Calculated properties

GaAs, N–Sn complex (N_As–Sn_Ga), charge 0, spin 1/2, about C3v symmetry, nucleus: As with 4 Ga at 2.46 Å, 8.27 Å from the atom with the most spin, mean of 3 alike
functional: r2SCAN on HSE06 geometries
remark: a mean over unlike nuclei or directions
⁷⁵As nuclear quadrupole coupling constant: 3.56 MHz
integrated spin magnetization in the atom's Voronoi volume: 0.017 electrons

GaN, As–Mg complex (As_N–Mg_Ga), charge 0, spin 1/2, about C3v symmetry, nucleus: As with 3 Ga at 2.28 to 2.29 Å and 1 Mg at 2.52 Å, part of the defect and with the most spin
functional: PBEsol on HSE06 geometries
⁷⁵As nuclear quadrupole coupling constant: 170 MHz
integrated spin magnetization in the atom's Voronoi volume: 0.426 electrons